First-principles data

lithium scandium palladium arsenide Li2ScPd2As2 [R-3m, No. 166]; r2SCAN; net magnetic moment μ 0.00 μB/atom
Ir3PdP [I4/mmm]; r2SCAN; net magnetic moment μ 0.00 μB/atom